DFT results

Within rev-vdW-DF2, the band of the antisymmetric Hf-N stretch of N bonded to two C and Hf (mixed with the rock of CH3 bonded to N; symmetric N-C stretch of CH3 bonded to N; one mode per cell) at the reacting site after the step Ge-O-H* + Hf(NMe2)4 → Ge-O-Hf(NMe2)3* + HNMe2 (earlier: GeCl4 binds at O-H and loses Cl as HCl, then H2O replaces the grafted group's Cl with OH, releasing HCl (three times)) on α-cristobalite SiO$_{2}$(101) with a single-silanol density of 4.9 nm⁻² (1.6 nm² cell) (remark: the product may have lower forms) is found to have a mean length of the bonds involved in the stretch of 2.036 Å.

Mo replacing Zr in monoclinic ZrO$_{2}$ [P2$_{1}$/c] (charge +1, spin 1/2, about C1 symmetry, nucleus: O with 1 Mo at 2.09 Å and 3 Zr at 2.19 to 2.34 Å, 2.09 Å from the atom with the most spin) was studied in HSE, where its oxygen-17 hyperfine interaction tensor eigenvalue closest to zero equals 4.48 MHz, its ¹⁷O principal hyperfine coupling constant (middle by magnitude) equals 7.00 MHz, its ¹⁷O A-tensor eigenvalue of largest magnitude equals -11.1 MHz and its core contribution to the ¹⁷O Fermi contact term equals 2.27 MHz.